First-principles data

- Nb$_2$TiSe$_6$ in C2/m: HSE06+D3(BJ) enthalpy of formation -1.0 eV per atom
- In$_6$AlP$_3$As$_4$ in R3m: mBEEF enthalpy of formation 0.0 eV per atom